Calculated properties

At the DFT-r2SCAN level, Mg interstitial at a threading edge dislocation in GaN [P6_3mc] (Burgers vector 1/3⟨11-20⟩, line along [0001], glide plane (1-100), core structure: 8 ring, one defect per 10.4 Å of line) (remark: this method missed its lab check in Si; the clean core has a lower form, which was corrected for; the core shifts or is rebuilt, so it depends on the defects' spacing) shows a binding energy to the dislocation (positive = attractive) at a Fermi level 2.03 eV above the VBM of 6.41 eV.
At the DFT-r2SCAN level, iridium replacing silicon at the Shockley partial of 30° character in Si [Fd-3m] (Burgers vector 1/6⟨112⟩, line along ⟨110⟩, glide plane (111), core structure: glide set, with its core atoms paired along the line, one defect per 15.4 Å of line) (remark: this method missed its lab check) shows a defect–dislocation interaction energy at EF = Eg/2 above the VBM, attraction counted as positive, charge -1 at the core and +1 in bulk of 0.50 eV, a defect–dislocation interaction energy at defect charge q = +1, with attraction counted as positive of 0.06 eV, a defect–dislocation interaction energy at defect charge q = 0, with attraction counted as positive of 0.40 eV and a defect–dislocation interaction energy at defect charge q = -1, with attraction counted as positive of 0.93 eV.
According to HSE06 on r2SCAN geometries, substitutional Al on the Si site at the C-core 30° Shockley partial in SiC [F-43m] (Burgers vector 1/6⟨112⟩, line along ⟨110⟩, glide plane (111), core structure: glide set, with its core atoms paired along the line, one defect per 12.3 Å of line) (remark: the same calculation in r2SCAN missed its lab check in Si) has a defect–dislocation interaction energy at defect charge q = -1, with attraction counted as positive of 0.42 eV.
According to DFT-PBEsol, W on Ta's site at the 1/2⟨111⟩ 71° mixed dislocation in Ta [Im-3m] (Burgers vector 1/2⟨111⟩, line along ⟨111⟩, glide plane (110), one defect per 8.5 Å of line) (remark: the same calculation in r2SCAN missed its lab check) has an Eb to the dislocation, positive if attractive of 0.06 eV.
At the dielectric-dependent r2SCAN hybrid on r2SCAN geometries level, P-site Sb in the core of the 30° P-core Shockley partial in InP [F-43m] (Burgers vector 1/6⟨112⟩, line along ⟨110⟩, glide plane (111), core structure: glide set, with its core atoms paired along the line, one defect per 16.7 Å of line) (remark: the same calculation in r2SCAN missed its lab check in Si) shows a defect–dislocation interaction energy at defect charge q = 0, with attraction counted as positive of 0.28 eV.
At the HSE06 on r2SCAN geometries level, Al-site Mg in the core of the 90° Al-core Shockley partial in AlAs [F-43m] (Burgers vector 1/6⟨112⟩, line along ⟨110⟩, glide plane (111), core structure: glide set, with the double-period reconstruction, one defect per 16.1 Å of line) (remark: the same calculation in r2SCAN missed its lab check in Si; includes the potential of a charged line, which depends on the cell) shows a binding energy to the dislocation (positive = attractive) at a Fermi level 0.94 eV above the VBM of 1.03 eV and a binding energy to the dislocation (positive = attractive) at a Fermi level 1.68 eV above the VBM of 0.14 eV.
According to RPBE on PBEsol geometries, Cu on Nb's site at the 1/2⟨111⟩ edge dislocation in Nb [Im-3m] (Burgers vector 1/2⟨111⟩, line along ⟨112⟩, glide plane (110), one defect per 8.0 Å of line) (remark: the same calculation in r2SCAN missed its lab check in other metals) has an Eb to the dislocation, positive if attractive of 0.52 eV.
At the HSE06 on r2SCAN geometries level, Ni_i at the As core of the vacancy-type Frank partial in GaAs [F-43m] (b = 1/3⟨111⟩, ξ = ⟨110⟩, SF plane (111), best core geometry from the search, supercell length 16.0 Å per defect along the line) (remark: the same calculation in r2SCAN missed its lab check in Si; the clean core has a lower form, which was corrected for; includes the potential of a charged line, which depends on the cell) shows a binding energy to the dislocation (positive = attractive) at a Fermi level 0.26 eV above the VBM of 1.45 eV and a binding energy to the dislocation (positive = attractive) at a Fermi level 1.22 eV above the VBM of 1.38 eV.